DFT results

Crystal & Space group & Theory & Result & experimental value \\
\hline
H2Pt6Rh9Ti3 & C2 & r²SCAN & density 13.99 g/cc; energy relative to competing phases 18 meV per atom; E_coh per atom 5.57 eV atom⁻¹; DOS(E_F) 0.72 per eV per atom & - \\
orthorhombic HNaO & - & r²SCAN & density 2.11 g/cc; energy relative to competing phases 9 meV per atom; E_coh per atom 3.52 eV atom⁻¹ & density = 2.03 g/cm³, cohesive energy = 999.75 kJ/mol (298 K) \\
Tb2AlC2H & R-3m & r²SCAN & density 7.27 g/cc; DOS(E_F) 0.032 per eV per atom & - \\
ordered Mg0.75Zn0.25O & Pm-3m & r²SCAN & density 4.46 g/cc; energy relative to competing phases 22 meV per atom; E_coh per atom 4.86 eV atom⁻¹ & - \\
In2O3Rb4 & C2/m & optB86b-vdW & density 4.46 g/cc; energy relative to competing phases -6 meV per atom & - \\
BaIr & P4/nmm & GGA-PBE & density 8.71 g/cc; E_coh per atom 4.43 eV atom⁻¹; DOS(E_F) 1.44 per eV per atom & - \\
MgO4Te & P21/c & r²SCAN+rVV10 & density 5.41 g/cc; E_coh per atom 4.46 eV atom⁻¹ & - \\
Cd5N3Ti4 & R-3m & r²SCAN & density 7.50 g/cc; energy relative to competing phases 19 meV per atom; E_coh per atom 4.22 eV atom⁻¹; DOS(E_F) 0.40 per eV per atom & - \\